InGaZnO4 in the amorphous phase, O atom (bonded to 1 In and 2 Ga; 2.61 Å from the defect) at an O vacancy holding one H (charge -1; as H on metal; the missing O was bonded to 2 In and 1 Ga; nearest metals In at 1.9 Å, In at 2.5 Å, Ga at 3.1 Å, Ga at 3.7 Å and Ga at 3.8 Å) by r2SCAN (remark: such values missed their lab check; a learned potential made the glass; it may ionize in a larger cell; metals trap two of the electrons, and in HSE06 such forms are almost never as stable as charge +1) => ¹⁷O quadrupolar coupling constant C_Q 6.89 MHz, asymmetry parameter of the nuclear quadrupole interaction 0.05